When Ti4MoC4N [P63/mmc] is calculated with DFT (r2SCAN), the bulk modulus K is 291 GPa.